[harmonic transition-state theory on r2SCAN+rVV10//rev-vdW-DF2] Co(CO)3(NO)* → Co(CO)3* + NO* on N(CH3)2-precovered (2.6 nm⁻²) Co/Si-terminated CoSi(100), supercell area of 1.17 nm² (remark: the same calculation in rev-vdW-DF2 missed its lab check on clean surfaces' barriers; the layer rearranges into a higher form than its reference, and a lower one may exist; no saddle, as the path falls straight to the products; the slab's lower magnetic state isn't used; may be too fast, as any rise to the separated fragments isn't counted): log₁₀ of the reaction probability per gas-surface collision at 300 °C, without blocking by the layer = 0.0